Simulation summary

r2SCAN+rVV10 predicts that a free-standing (110) film of 3 cation layers cut from monoclinic (P21/c) ZrO2 (bare) (remark: not checked against measurements) has a surface stress f<sub>xx</sub> (x along the 5.29 Å cell edge, tensile > 0) of -0.25 N/m, a surface stress component perpendicular to the 5.29 Å axis (positive in tension) of 4.33 N/m and a shear surface stress along the 5.29 Å cell edge (absolute value) of 0.31 N/m.